DFT results

## Cs2MgBr4 [#139]
r²SCAN+rVV10 results
hole mass (in the ab plane): 1.7 m_e
hole mass (along c): 13 m_e

## Tl9GdTe6 [#87]
r²SCAN+rVV10 shifted to the HSE06 gap results
computed onset above band gap: 0.68 eV
onset of direct absorption at 10 per μm: 1.66 eV
direct absorption at 589 nm: 41 per μm
efficiency of an ideal solar cell 0.5 μm thick by direct absorption: 13.7 %

## NpPd5Al2 [#139]
DFT-r2SCAN results
electrons per atom (filled shells, Np 6d): 2.3
band centre from the Fermi level (filled shells, Np 6d): -3.10 eV
electrons per atom (filled shells, Np 5f): 4.1
band centre from the Fermi level (filled shells, Np 5f): -0.57 eV
electrons per atom (filled shells, Pd 4d): 9.3
band centre from the Fermi level (filled shells, Pd 4d): -3.52 eV

## YTaN2 [#194]
DFT-r2SCAN results
wavelength (dip in reflectance): 570 nm
reflectance (dip in reflectance): 47 %

## Ba2Pd6P3 [#189]
DFT-r2SCAN results
colour CIELAB (L*): 72
colour CIELAB (a*): 3
colour CIELAB (b*): -5
colour CIELAB (C*): 6

## PtCu4Au5 [#123]
DFT-r2SCAN results
states at the Fermi level: 0.32 per eV per atom

## La2Ni3P [#69]
DFT-r2SCAN results
volume: 19 Å³ per atom

## YPd2Zn2 [#11]
DFT-r2SCAN results
states at the Fermi level per eV per atom of its element (Y 4d): 0.89
states at the Fermi level per eV per atom of its element (Pd 4d): 0.18
states at the Fermi level per eV per atom of its element (Zn 3d): 0.007